LDA predicts that CaAg2In (Fm-3m) has an electronic DOS in a window of about ±0.2 eV centered on the Fermi energy of 0.423 states/eV per atom and an average Fermi velocity of 8.096 10⁵ m/s. HSE06 gives NbAgIn2 (P4/mmm, No. 123) (remark: without LO-TO splitting) an ω_max(Γ) of 197 cm-1. PBEsol predicts that Ti5Ir (P4/mmm, No. 123) has a lowest Γ-point phonon frequency excluding acoustic modes (imaginary reported as negative) of 105.6 cm-1. PBEsol predicts that InGa2Zn (P4/mmm, No. 123) (remark: without LO-TO splitting) has an ω_max(Γ) of 163 cm-1.